Simulation summary

monoclinic BiLi$_{3}$SSe$_{3}$ (space group #8)
functional: HSE06 hybrid DFT
heat of formation: -0.78 eV atom⁻¹